DFT results

At the r2SCAN level, Ag2YbSe2 (P-3m1, No. 164) shows an average Bader volume of Ag of 20.7 Å^3, an average Bader volume of Yb of 16.8 Å^3 and an average Bader volume of Se of 28.1 Å^3.

At the r2SCAN level, Sc2GaP (Cmcm) shows an average Bader volume of Sc of 11.6 Å^3, an average Bader volume of Ga of 25.6 Å^3 and an average Bader volume of P of 29.1 Å^3.

According to r2SCAN+rVV10, ZnGeF4 (C2/c) has an average Bader volume of Zn of 8.9 Å^3, an average Bader volume of Ge of 17.3 Å^3 and an average Bader volume of F of 13.9 Å^3.

At the r2SCAN level, AgPdLa2 (Amm2, No. 38) shows an average Bader volume of La of 25.0 Å^3, an average Bader volume of Pd of 29.9 Å^3 and an average Bader volume of Ag of 28.9 Å^3.

According to r2SCAN, Ni5MnSc6 (Pmma, No. 51) has an average Bader volume of Sc of 11.2 Å^3, an average Bader volume of Mn of 20.3 Å^3 and an average Bader volume of Ni of 21.5 Å^3.

According to r2SCAN, CuRhNi14 (Amm2, No. 38) has an average Bader volume of Ni of 10.7 Å^3, an average Bader volume of Rh of 14.1 Å^3 and an average Bader volume of Cu of 10.3 Å^3.

According to r2SCAN, type-II clathrate Na3Si17 has an average Bader volume of Na of 10.9 Å^3 and an average Bader volume of Si of 21.5 Å^3.

According to r2SCAN+rVV10, AcBa5S6 (C2/m, No. 12) has an average Bader volume of Ba of 27.8 Å^3, an average Bader volume of Ac of 26.2 Å^3 and an average Bader volume of S of 35.6 Å^3.

According to r2SCAN, MoNi2Pt5 (Pbam) has an average Bader volume of Mo of 12.1 Å^3, an average Bader volume of Ni of 10.2 Å^3 and an average Bader volume of Pt of 16.2 Å^3.

At the r2SCAN level, CoYLa (Cm, No. 8) shows an average Bader volume of La of 29.6 Å^3, an average Bader volume of Y of 24.3 Å^3 and an average Bader volume of Co of 26.5 Å^3.

According to r2SCAN, SbP2O6F (C2/c, No. 15) has an average Bader volume of Sb of 19.5 Å^3, an average Bader volume of P of 2.9 Å^3, an average Bader volume of O of 16.6 Å^3 and an average Bader volume of F of 16.5 Å^3.

According to r2SCAN+U+rVV10, CrICl2 (C2/m) has an average Bader volume of Cr of 9.9 Å^3, an average Bader volume of I of 40.6 Å^3 and an average Bader volume of Cl of 27.6 Å^3.